DFT results

A F_{O}-W_{Hf} pair in ordered Hf₀.₅Zr₀.₅O₂ (Pc, no. 7) (polar orthorhombic phase, Hf and Zr in alternate (001) planes, charge +1, spin 1, on the O site with 2 Hf and 1 Zr at a mean 2.11 Å, about C1 symmetry, nucleus: Hf with 7 O at 2.03 to 2.24 Å, 3.42 Å from the atom with the most spin) was studied in DFT-HSE06 (remark: hardly checked against measurements for such a metal; the isotropic part lacks core polarization), where its smallest-magnitude principal value of the ¹⁷⁷Hf hyperfine tensor equals 8.58 MHz, its ¹⁷⁷Hf A-tensor eigenvalue of intermediate magnitude equals 9.05 MHz and its ¹⁷⁷Hf A-tensor eigenvalue of largest magnitude equals 10.1 MHz. An Al_{Hf}-In_{Hf} pair in monoclinic HfO₂ (charge -1, spin 1/2, about C1 symmetry, nucleus: Hf with 7 O at 2.04 to 2.25 Å, 6.69 Å from the atom with the most spin) was studied in DFT-HSE06 (remark: this charge is never the stable one; the isotropic part lacks core polarization), where its smallest-magnitude principal value of the ¹⁷⁷Hf hyperfine tensor equals 1.09 MHz, its ¹⁷⁷Hf A-tensor eigenvalue of intermediate magnitude equals 1.11 MHz and its ¹⁷⁷Hf A-tensor eigenvalue of largest magnitude equals 1.66 MHz. An Al_{Si}-Ti_{Hf} pair in hafnon (HfSiO₄) (charge 0, spin 1/2, about Cs symmetry, nucleus: Hf with 8 O at 2.10 to 2.41 Å, 2.41 Å from the atom with the most spin) was studied in DFT-HSE06 (remark: the isotropic part lacks core polarization), where its smallest-magnitude principal value of the ¹⁷⁷Hf hyperfine tensor equals -7.86 MHz, its ¹⁷⁷Hf A-tensor eigenvalue of intermediate magnitude equals -8.08 MHz and its ¹⁷⁷Hf A-tensor eigenvalue of largest magnitude equals -9.31 MHz. A Cl_{O}-Hf_{Zr} pair in m-ZrO₂ (charge 0, spin 1/2, on the O site with 3 Zr at a mean 2.09 Å, about C1 symmetry, nucleus: Hf with 6 O at 2.03 to 2.34 Å and 1 Cl at 2.42 Å, part of the defect, 4.63 Å from the atom with the most spin) was studied in DFT-HSE06 (remark: hardly checked against measurements for such a metal; the isotropic part lacks core polarization), where its smallest-magnitude principal value of the ¹⁷⁷Hf hyperfine tensor equals 1.21 MHz, its ¹⁷⁷Hf A-tensor eigenvalue of intermediate magnitude equals 1.26 MHz and its ¹⁷⁷Hf A-tensor eigenvalue of largest magnitude equals 1.61 MHz.